Calculated properties

C8H10BN in P21 by r²SCAN+D4 -> V/N 9.6 Å^3/atom